First-principles data

| compound | symmetry | system | functional | density of states within about 0.4 eV of the Fermi energy [states/eV per atom] |
|---|---|---|---|---|
| V6MnIn | Pm-3 | - | r2SCAN+rVV10 | 0.924 |
| A15 Ta3Au | Pm-3n | Nb-on-Au substitution, with 25% niobium | GGA-PBEsol | 0.871 |